Calculated properties

We ran DFT (r2SCAN) on tetragonal V₂Mn₃Co (P4/mmm) and found that its cell volume per atom is 13 A^3/atom.
We ran r²SCAN, against HSE06's band edges on interstitial H in Cu2SiSe3 (Cc) and found that its defect donor level below the conduction band edge is 0.78 eV, its defect acceptor level above the valence band edge is 0.36 eV, its depth ΔE of the deepest defect level from the closer of Ec and Ev is 0.36 eV and its defect formation energy of interstitial hydrogen in the +1 charge state for EF at the top of the valence band is 1.32 eV.
When V_Te⁰ in triclinic Li₂Mo₃Te₄ (P1̄) (Te-rich chemical potentials) is calculated with r²SCAN+rVV10, the E_f is 2.6 eV.
When Hᵢ in tetragonal TaV₄C₅ (I4/m) is calculated with DFT (r2SCAN), the binding energy Eb of one inserted H atom is -1.41 eV, the volume change on inserting one H atom is 4.0 Å^3 and the change in total magnetization of the cell upon insertion of one H atom is 0.00 μB.
When Pd5Se4 (P2) is calculated with DFT (r2SCAN), the E_form is -0.3 eV per atom.
We ran DFT (r2SCAN) on orthorhombic MnFe₂Ge₃(001) (Cmmm) (remark: on the MnFe2Ge side of (001), next to Fe and Mn) and found that its r²SCAN co-adsorption energy of adjacent H₂ fragments is -1.57 eV.
When monoclinic Ti₂VB₈ (C2/m) is calculated with DFT (r2SCAN), the cell volume per atom is 8 A^3/atom.
When Cu2SnSb2 (P63/mmc) is calculated with DFT (r2SCAN), the cell volume per atom is 21 A^3/atom.